{"formula": "LaAl(PO4)2", "sg": "P-3", "xc": "r2SCAN", "E_form [eV atom⁻¹]": -3.1}
{"formula": "Li₂In₅", "sg": "P4/mbm", "xc": "r2SCAN", "g(E_F) [per eV per atom]": 0.36}